According to DFT-PBEsol, CaAuAgIn (F-43m) has a B<sub>0</sub> of 72 GPa.
At the DFT-PBEsol level, Li2LaBiSeS3 (Pm) shows a B<sub>0</sub> of 42 GPa.
According to SevenNet-l3i5 (machine-learned potential), Hf<sub>2</sub>ZrMoN<sub>4</sub> (Pmmm) has a B<sub>0</sub> of 257 GPa.
According to DFT-PBEsol, Rb2AcYTe4 (P2/m) has a B<sub>0</sub> of 27 GPa.
At the PET-OMAD-S (machine-learned potential) level, chalcopyrite CuGaSe2 (I-42d) (at 1 GPa) shows a B<sub>0</sub> of 72 GPa. Experimentally, CuGaSe2 (chalcopyrite, I-42d) at ambient pressure has a bulk modulus of 71 GPa.
According to DFT-PBEsol, Ag5AuO4 (C2/m) has a B<sub>0</sub> of 50 GPa.
At the DFT-PBEsol level, Cr<sub>3</sub>MnSn<sub>2</sub> (P4mm) shows a B<sub>0</sub> of 195 GPa.
At the DFT-PBEsol level, Ba<sub>2</sub>YAu<sub>5</sub>S<sub>6</sub> (C2/m) shows a B<sub>0</sub> of 56 GPa.
According to DFT-PBEsol, NiRhAl<sub>2</sub> (Fm-3m) has a B<sub>0</sub> of 189 GPa.
At the DFT-PBEsol level, Cd8S3SeTe4 (P3m1) shows a B<sub>0</sub> of 47 GPa.
At the PET-OMAD-S (machine-learned potential) level, Si<sub>6</sub>CSn<sub>5</sub> (C2) shows a B<sub>0</sub> of 71 GPa.
At the GAM level, Ta<sub>2</sub>Nb (P4/nmm) shows a B<sub>0</sub> of 189 GPa.
At the DFT-PBEsol level, MgHgZnS<sub>3</sub> (Cm) shows a B<sub>0</sub> of 64 GPa.
At the PET-OMAD-S (machine-learned potential) level, NbCu<sub>2</sub>Al<sub>3</sub> (P4/mmm) shows a B<sub>0</sub> of 125 GPa.
At the hybrid DFT (HSE06) level, InGa<sub>3</sub>S<sub>4</sub>Te<sub>2</sub> (P1) shows a B<sub>0</sub> of 26 GPa.
According to DFT-PBEsol, Rh<sub>2</sub>CdHg<sub>3</sub> (Cmmm) has a B<sub>0</sub> of 135 GPa.
At the DFT-PBEsol level, Ag<sub>3</sub>TaTe<sub>4</sub> (P-43m) shows a B<sub>0</sub> of 22 GPa.
According to PET-OMAD-S (machine-learned potential), Ga<sub>4</sub>BP<sub>4</sub>Sb (R3m) has a B<sub>0</sub> of 79 GPa.
According to PET-OMat-S (machine-learned potential), Ag<sub>2</sub>YBiTe<sub>4</sub> (P2/m) has a B<sub>0</sub> of 47 GPa.
According to HSEsol, CsRb<sub>3</sub>Se<sub>2</sub> (P-4m2) has a B<sub>0</sub> of 16 GPa.
At the DFT-PBEsol level, FePt<sub>2</sub>Hg (P4/mmm) shows a B<sub>0</sub> of 193 GPa.
At the PET-OMat-S (machine-learned potential) level, InGa<sub>2</sub>BAs<sub>3</sub>P (Cm) shows a B<sub>0</sub> of 66 GPa.
According to DFT (r2SCAN), Sc<sub>3</sub>Ni<sub>2</sub>Hg (P4/mmm) has a B<sub>0</sub> of 104 GPa.
At the SevenNet-0+D3(BJ) (machine-learned potential) level, Bi3SbO4F4 (Cm) shows a B<sub>0</sub> of 49 GPa.
According to DFT-PBEsol, TaWNiCu (Pmmm) has a B<sub>0</sub> of 238 GPa.
At the HISS level, VAu<sub>2</sub> (I4/mmm) (remark: not the ground state; doubtful) shows a B<sub>0</sub> of 109 GPa.
According to hybrid DFT (HSE06), Ba<sub>2</sub>AuSi (R3m) has a B<sub>0</sub> of 16 GPa.
According to DFT-PBEsol, RbYSnBr<sub>6</sub> (P312) has a B<sub>0</sub> of 11 GPa.
According to Stillinger-Weber (force field), Cd<sub>3</sub>Zn<sub>3</sub>S<sub>2</sub>Se<sub>4</sub> (P3m1) has a B<sub>0</sub> of 64 GPa.
According to PET-OMat-S (machine-learned potential), Na4Ag2PSb (Amm2) has a B<sub>0</sub> of 26 GPa.
At the MACE-MPA-0 (machine-learned potential) level, CaSc2ZrO6 (R-3) shows a B<sub>0</sub> of 126 GPa.
According to DFT-PBEsol, Ru3Al2Sn (P-3m1) has a B<sub>0</sub> of 215 GPa.